Simulation summary

ordered AgIn0.5Ga0.5Se0.5S1.5 in P1 was studied in a search for surface states (r2SCAN) (remark: may differ on a face or cut of like energy), where its computed reach of empty surface states into the gap equals 0.00 eV, its computed reach of filled surface states into the gap equals 0.00 eV and its computed part of the gap that surface states fill equals 0.00 eV. RaSrTi2O6 in P4/mmm was studied in a search for surface states (r2SCAN) (remark: may differ on a face or cut of like energy), where its computed reach of empty surface states into the gap equals 0.02 eV, its computed reach of filled surface states into the gap equals 0.25 eV and its computed part of the gap that surface states fill equals 0.27 eV.